formula & space group & case & functional & remark & result & experiment \\
\hline
4H-Ag & - & tungsten at a substitutional site (site 1 of 2), substituted fraction x = 1/36 & DFT-r2SCAN & doubtful & N(E) within ~0.4 eV of E$_F$ 0.333 states/eV per atom & - \\
Cd$_2$ORb$_2$Se$_2$(010) & C2/m, no. 12 & film thickness 6.4 Å & DFT-HSE06 & - & calculated minimum direct band gap 2.401 eV & - \\
Ni$_5$Pd$_4$(100) & I4/mmm, no. 139 & film thickness 7.8 Å & DFT-PBEsol & - & average nearest-neighbor distance ⟨d$_{NN}$⟩ 2.443 Å; height difference between the highest and lowest nuclei in the film 6.625 Å; closest atom–atom distance 2.337 Å & - \\
Au2Ag7InSn2 & Amm2 & neutral Ag-on-Au antisite, 36-atom cell, from the pure elements & DFT-HSE06 & doubtful: it includes the strain energy of another functional's geometry & defect formation enthalpy ΔH$_f$ 0.11 eV & - \\
Co$_8$NbZr$_3$ & Cm, no. 8 & neutral missing zirconium atom (next to 12 Co and 4 Zr), 36 atoms per supercell & DFT-HSE06 & - & N(E) within ~0.4 eV of E$_F$ 0.799 states/eV per atom & - \\
CoHfRuSc & P4mm, no. 99 & - & DFT-r2SCAN & - & C12 77.47 GPa; C13 87.11 GPa; C33 241.2 GPa; C44 71.64 GPa; Poisson's ratio (Hill) 0.269; polycrystalline longitudinal elastic wave velocity v$_l$ 5.107 km s⁻¹ & - \\
NbNi$_4$Rh & F$\bar{4}$3m, no. 216 & neutral missing nickel atom, 24 atoms per supercell & DFT-r2SCAN & - & average nearest-neighbor outward relaxation at the defect site -0.091 Å; maximum change in position of a host atom 0.105 Å & - \\
V4Mo3Co & P4/mmm & Mn substituting for Mo (8-fold site), 1 in 12 & DFT-PBEsol & - & energy of substitution -0.08 eV & - \\
BeS$_3$Te$_2$Zn$_4$ & R3m, no. 160 & silver-on-zinc substitution (site 3 of 4), doped with 6.25% silver & DFT (LDA) & doubtful: the moment doesn't fit the electron count, so bands are partly filled on this k-mesh & calculated energy of the lowest unoccupied state relative to the highest occupied state 0.000 eV & - \\
epsilon-InSe & - & - & vdW-DF2 & - & calculated energy of the lowest unoccupied state relative to the highest occupied state 0.113 eV & - \\
ZrSn4S10 & C2/m & sheet, 1 layer & EV93 & - & valence band maximum below the vacuum level 6.42 eV & - \\
Au3Al2 & Pnma & (100) surface, 6.0 Å film & DFT-PBEsol & - & surface energy 1.18 J/m2 & - \\
MnRh$_6$Sc & Pmmm, no. 47 & neutral missing scandium atom, 32-atom supercell, referenced to the pure elements & DFT-r2SCAN & - & defect formation enthalpy ΔH$_f$ 4.65 eV & - \\
Mg$_6$Sn$_3$Sr$_2$ & P$\bar{6}$2m, no. 189 & - & PET-MAD-S 1.6 (machine-learned potential) & - & minimum optical phonon frequency ω$_{min}$ at the Γ point (imaginary modes negative) 69.91 1/cm & - \\
Mg$_3$O$_4$Zn(100) & P4/nmm, no. 129 & film thickness 7.5 Å & HISS & - & valence band maximum below the vacuum level 5.61 eV & - \\
O$_5$Ta$_2$ & Cmmm, no. 65 & molybdenum-on-tantalum substitution, doped with 12.5% molybdenum & DD-RSH-CAM & doubtful: the cells may differ in a second way, such as a distortion that only some of them made, so their differences needn't come from the stated change & calculated largest energy gap near the Fermi level 3.474 eV; calculated energy of the lowest unoccupied state relative to the highest occupied state 3.474 eV & undoped O5Ta2 (phase not stated): band gap 4.0 eV \\